Simulation summary

Compound	System	Theory	Remark	Solution energy with chemical potentials set by rutile TiO2 and m-HfO2 [eV per Ti]
isolated slab with 6 metal-atom layers built from bulk ferroelectric Pca21 Hf0.5Zr0.5O2 in the (010) orientation	polar axis c, Hf and Zr in alternate planes, 2×1 cell, bare, doped with 1 Ti for Hf per 53 Å² cell, dopants in the outermost cation layer	one-shot HSE06 on r2SCAN+rVV10 orbitals and geometries	not checked against measurements	-0.591